GGA-PBEsol gives Fe<sub>7</sub>MnB<sub>4</sub> (Cmm2, No. 35) (ε<sub>biax</sub> = +2.4% in the (001) plane) a net magnetic moment of 1.08 μB/atom. GGA-PBEsol gives ScLaBiFeO6 (R3) (+0.8% biaxial strain in the (0001) plane) a net magnetic moment of 0.50 μB/atom. r²SCAN predicts that CsCl-type SiCo (Pm-3m) has a net magnetic moment of 0.46 μB/atom. GGA-PBEsol gives SrRu2ZrO6 (Fm-3m) a net magnetic moment of 0.17 μB/atom. GGA-PBEsol gives a sheet of FeCoO4 (+2% biaxial strain in its plane) a net magnetic moment of 0.50 μB/atom. optB88-vdW gives CoFe (R-3m) a net magnetic moment of 2.03 μB/atom. Experiment gives CoFe (ordered CsCl type, Pm-3m) a saturation moment per atom of 2.5 μB (298 K, atomically ordered, approximate value). HSE06@PBE gives LiLa2RuO6 (P21/c) a net magnetic moment of 0.30 μB/atom. HSEsol gives CrScO<sub>3</sub> (R3c, No. 161) (moments aligned ferromagnetically) a net magnetic moment of 0.60 μB/atom. GGA-PBE gives MnCaTe<sub>2</sub> (C2/m, No. 12) (-2.25% axial strain along [010] at fixed cross-section) a net magnetic moment of 0.00 μB/atom. GGA-PBEsol gives HgMnF4 (P-43m) a net magnetic moment of 0.00 μB/atom. GGA-PBE gives FeCo<sub>3</sub> (Pm-3m, No. 221) a net magnetic moment of 1.88 μB/atom. GGA-PBEsol gives Ni<sub>6</sub>FeMn (Cmmm, No. 65) a net magnetic moment of 1.21 μB/atom.